Computed values

Formula & Symmetry & Case & Functional & Lowest optical phonon at the zone centre (negative if imaginary) [cm⁻¹] \\
\hline
In2TeSeH2 & P-6m2 & - & PET-OMat-S (machine-learned potential) & 31.35 \\
V5Mo & P-3m1 & +2.4% biaxial strain in (0001), no Poisson relaxation & PET-OMAD-S (machine-learned potential) & 140.1 \\